| Compound | Space group | System | Theory | Electronic density of states near the Fermi level (within about 0.2 eV) [states/eV per atom] |
|---|---|---|---|---|
| hexagonal La₃NiSn | P6₃/mmc | (101̄0) face, 19.2 Å film | r²SCAN+rVV10 | 1.023 |